Simulation summary

A $\mathrm{Gd_{Al}}$ center in ordered Ga$_{0.25}$Al$_{0.75}$P (space group P$\bar{4}$3m) (an ordered alloy) was studied in r2SCAN with HSE06 band edges, where its only stable charge equals 0.00 e. A $\mathrm{Pb_{Ge}}$ center in ordered GeSe$_{0.25}$S$_{0.75}$ (space group P$\bar{1}$) (an ordered alloy, on the 2i site with 3 S neighbours at a mean 2.44 Å) was studied in r2SCAN+rVV10 with HSE06 band edges, where its only stable charge equals 0.00 e. Be on Pb's site in tetragonal PbTiO3 (space group P4mm) was studied in r2SCAN with HSE06 band edges, where its only stable charge equals 0.00 e. Within r2SCAN+rVV10 with HSE06 band edges, a $\mathrm{Pt_{i}}$ center in trigonal Te (space group P3$_{1}$21) (remark: a lower state may be missing; a further charge may be stable; this method missed its lab check) is found to have an only stable charge of 0.00 e.